hexagonal neodymium zinc germanide Nd2Zn6Ge3 [P-62m] was studied in DFT-PBEsol, where its average linear CTE at room temperature from full quasi-harmonic PBEsol calculations equals 18.0 ×10⁻⁶ K⁻¹ and its fraction of the positive contribution to thermal expansion canceled by modes with negative Grüneisen parameters at room temperature (PBEsol) equals 0.00 %.
Within DFT-PBEsol, MnCoB2 [Pmn21] is found to have an average linear CTE at room temperature from full quasi-harmonic PBEsol calculations of 6.7 ×10⁻⁶ K⁻¹ and a fraction of the positive contribution to thermal expansion canceled by modes with negative Grüneisen parameters at room temperature (PBEsol) of 0.00 %.